Calculated properties

| compound | space group | system | functional | remark | surface energy per unit area [J m-2] |
|---|---|---|---|---|---|
| VAl₅ intermetallic | P6₃22 | (101̄0) face | DFT-r2SCAN | - | 1.47 |
| LaMg₅Ga₂ intermetallic | Amm2 | (1 0 0) face | r2SCAN+rVV10 | - | 0.90 |
| vanadium molybdenum silicide VMo₄Si₃ | I4/mcm | (4 1 1) face | DFT-r2SCAN | - | 2.65 |
| B4 zinc(II) oxide(101̄0) surface | - | - | r2SCAN+rVV10 | - | 1.30 |
| AuCu3-type YSn₃(1 1 0) surface | Pm3̄m | - | DFT-r2SCAN | - | 0.50 |
| Magnéli phase V₆O₁₁(0 1 1) surface | - | - | r2SCAN+U+rVV10 | - | 1.31 |
| Y₂Ti₂Co₁₅ intermetallic | R3̄m | (101̄1) face | DFT-r2SCAN | - | 2.05 |
| LuNiGa₄ intermetallic | Cmcm | (0 1 0) face, NM calculation | DFT-r2SCAN | - | 1.20 |
| barium lanthanum tantalum nitride BaLa₂Ta₂N₆ | I4/mmm | (1 0 1) face | DFT-r2SCAN | - | 1.05 |
| rubidium cadmium tribromide(0 0 1) surface | Pnma | - | r2SCAN+rVV10 | - | 0.36 |
| scandium zirconium antimonide ScZr₂Sb | I4̄ | (1 0 1) face | r2SCAN+rVV10 | - | 1.58 |
| Au5Cd8 | I-43m | (211) surface | DFT-r2SCAN | - | 0.75 |
| tantalum vanadium carbide TaVC | P3m1 | (011̄3) face | r2SCAN+rVV10 | - | 3.35 |
| dizirconium silicide(3 2 1) surface | I4/mcm | - | DFT-r2SCAN | - | 2.22 |
| stannite-type CZSiS(0 0 1) surface | - | - | DFT-r2SCAN | may be polar | 1.50 |
| Pr2InGe2 | P4/mbm | (201) surface | DFT-r2SCAN | - | 0.89 |
| Ti₉C₂O₄(0001) surface | P3̄c1 | - | DFT-r2SCAN | - | 2.10 |
| CeCo₂GeC(1 1 2) surface | Cmcm | - | DFT-r2SCAN | - | 1.40 |
| scandium tantalum boride Sc₂TaB₆ | P6/mmm | (213̄1) face | r2SCAN+rVV10 | - | 3.40 |
| Li₃MgAg₆ intermetallic | P2₁/m | (3 1 1̄) face | DFT-r2SCAN | - | 0.80 |
| La₃AgSn₃ intermetallic | C2/m | (2 0 1̄) face | DFT-r2SCAN | - | 0.63 |
| Hf₂Rh₃In₂ intermetallic | R3m | (0001) face | DFT-r2SCAN | - | 1.49 |
| ordered Zr₀.₇₅Ti₀.₂₅O₂(2 1 1̄) surface | P1̄ | - | DFT-r2SCAN | - | 1.13 |
| KAlTe2 | C2/c | (11-2) surface | r2SCAN+rVV10 | - | 0.38 |